First-principles data

HSE06-D3//r2SCAN+rVV10 run on MeCHO adsorbed on Si(100)-(2×1), with one Cl on each dimer atom, molecular adsorbate, areal density 0.85 nm⁻² (remark: not checked against measurements; at best metastable, as a reacted form is lower in r2SCAN+rVV10) finished: ΔE_ads (negative means binding) = -0.22 eV
rev-vdW-DF2//r2SCAN+rVV10 run on WF6 on chlorinated monoclinic HfO2(-111) with 2.3 terminal and 6.9 bridging Cl per nm², molecular adsorbate, areal density 0.76 nm⁻² (remark: not checked against measurements) finished: ΔE_ads (negative means binding) = -0.24 eV
HSE06-D3//r2SCAN+rVV10 run on F2 adsorption complex on an amorphous SiO2 surface carrying Si-CH3 groups (4.1 groups/nm²), molecular adsorbate, areal density 0.69 nm⁻² (remark: not checked against measurements; one small patch, and a learned potential made the glass; at best metastable, as a reacted form is lower in r2SCAN+rVV10) finished: ΔE_ads (negative means binding) = -0.10 eV
vdW-DF2 run on SiMe3(OEt) adsorbed on bare Ru(0001), molecular adsorbate, areal density 0.99 nm⁻² (remark: the same calculation in r2SCAN+rVV10 missed its lab check; at best metastable, as a reacted form is lower in r2SCAN+rVV10) finished: ΔE_ads (negative means binding) = -0.61 eV
rev-vdW-DF2 run on SiMe3(NHSiMe3) adsorbed on bare Mo(110), molecular adsorbate, areal density 0.89 nm⁻² (remark: the same calculation in r2SCAN+rVV10 missed its lab check) finished: ΔE_ads (negative means binding) = -0.87 eV
rev-vdW-DF2//r2SCAN+rVV10 run on As(OEt)3 adsorbed on hydroxylated α-Al2O3(0001), with 15.3 bridging OH per nm², molecular adsorbate, areal density 0.73 nm⁻² (remark: not checked against measurements) finished: ΔE_ads (negative means binding) = -0.99 eV
r2SCAN+rVV10 run on atomic H adsorbed on fluorinated monoclinic ZrO2(-111), with 18.0 F per nm², coverage of 0.75 × 10¹⁴ cm⁻² (remark: not checked against measurements; the surface is metastable, as it has a lower form; a bond of the surface opens) finished: ΔE_ads (negative means binding) = -1.08 eV, adsorption energy with respect to 1/2 H2(g) = 1.26 eV
r2SCAN+rVV10 run on Te(tBu)2 adsorbed on bare Cu(111), molecular adsorbate, areal density 0.67 nm⁻² (remark: this method missed its lab check) finished: ΔE_ads (negative means binding) = -1.66 eV
HSE06-D3//r2SCAN+rVV10 run on OH adsorbed on amorphous InGaZnO4 with 6.9 OH per nm², molecular adsorbate, areal density 0.86 nm⁻² (remark: not checked against measurements; one small patch, and a learned potential made the glass; the surface is metastable, as it has a lower form) finished: ΔE_ads (negative means binding) = -1.00 eV
rev-vdW-DF2//r2SCAN+rVV10 run on BuPO3H2 adsorbed on bare monoclinic WO3(001), molecular adsorbate, areal density 0.92 nm⁻² (remark: not checked against measurements) finished: ΔE_ads (negative means binding) = -2.12 eV
RPBE-D3//r2SCAN+rVV10 run on ZrCl4 on clean β-Si3N4(0001), molecular adsorbate, areal density 0.67 nm⁻² (remark: not checked against measurements; the surface is metastable, as it has a lower form) finished: ΔE_ads (negative means binding) = -4.89 eV
rev-vdW-DF2 run on SiH2(NHtBu)2 adsorbed on bare TiN(100), molecular adsorbate, areal density 0.56 nm⁻² (remark: the same calculation in r2SCAN+rVV10 missed its lab check) finished: ΔE_ads (negative means binding) = -2.12 eV